Computed values

compound; space group; method; shear modulus G [GPa]; Young's modulus [GPa]; observed
AgAl2AsTe2; I-4m2; r2SCAN+rVV10; 21; 57; -
MgMnGe2O6; R3; r2SCAN+U; 88; 229; -
Zr3Ni3Sb4; I-43d; DFT (r2SCAN); 69; 176; -
MnFe3; Fm-3m; DFT (r2SCAN); 33; 92; -
ScZrS2; P63/mmc; DFT-PBEsol; 61; 159; -
Ba7Sn4Sb3O21; R-3m; r2SCAN+rVV10; 92; 230; -
CaGa2; P6/mmm; DFT-PBEsol; 29; 70; -
PbPoS3; R3c; r2SCAN+rVV10; 13; 34; -
Ga2TeSe; R3m; r2SCAN+rVV10; 19; 46; -
ordered Cd0.5Zn0.5I2; I41cd; r2SCAN+rVV10; 7; 17; -
MnNiAl2; P4/mmm; DFT (r2SCAN); 77; 187; -
CsCuO; P-3m1; r2SCAN+U; 10; 27; -
CsTlCdTe2Se; Cc; r2SCAN+rVV10; 9; 25; -
NbMoSi4; P4/mmm; DFT (r2SCAN); 168; 394; -
CdZn3Se4; Pmn21; r2SCAN+rVV10; 24; 64; -
KTlIn2TeSe3; P21; r2SCAN+rVV10; 16; 41; -
Na3YSi6O15; C2/m; DFT (r2SCAN); 38; 98; -
NiPtS2; Pmmm; DFT (r2SCAN); 32; 88; -
chalcopyrite ZnGeN2; -; DFT (r2SCAN); 103; 261; -
Na3Li3BeO4; P63mc; DFT (r2SCAN); 44.2; 112; -
ilmenite-type LiNbO3; R-3; DFT (r2SCAN); 41; 106; "LiNbO3 (R3c): Young's modulus 170 GPa; LiNbO3 (trigonal, R3c): shear modulus 66.2 GPa (single crystal, 293 K, Hill average of single-crystal constants, adiabatic, resonance)"
MgOs2O6; C2/m; DFT (r2SCAN); 89; 223; -
Sc2Hf5N8; I4/mmm; DFT-PBEsol; 174; 419; -
K2Si4O9; C2/m; DFT (r2SCAN); 23; 55; K2Si4O9 (amorphous): shear modulus 19.35 GPa, Young's modulus 48 GPa